DFT results

According to r²SCAN, B2AsP (P-4m2) has an elastic constant C11 of 375 GPa, an elastic constant C12 of 20.8 GPa, an elastic constant C13 of 70.6 GPa, an elastic constant C33 of 323 GPa, an elastic constant C44 of 175 GPa and an elastic constant C66 of 126 GPa.